Calculated properties

HfAlB4 (P6/mmm) was studied in r2SCAN meta-GGA, where its volume equals 9.2 Å³ per atom.